Computed values

Compound; Symmetry; Theory; Bulk elastic modulus [GPa]
tetragonal CuIn6Rb; P4/mmm; r2SCAN; 39
Zr10Sn7; P-31m; r2SCAN; 111
tetragonal BGaNb4; P4/mcc; PBEsol; 202
monoclinic Na2O10Te2U; C2/m; r²SCAN+rVV10; 83
tetragonal CaFe2P2; I4/mmm; r2SCAN; 61
orthorhombic HgS2Tb4; Cmcm; r2SCAN; 80
orthorhombic Co2GeMn2Si; Pmc21; r2SCAN; 164
orthorhombic IrNbNi2; Pmmn; r2SCAN; 258
orthorhombic S2Sc4Tl; Cmcm; r2SCAN; 88
rhombohedral I2PbPr2; R-3m; r²SCAN+rVV10; 23
trigonal AlCo2Ge2; P-3m1; r2SCAN; 152
orthorhombic Al6Co5; Immm; r2SCAN; 152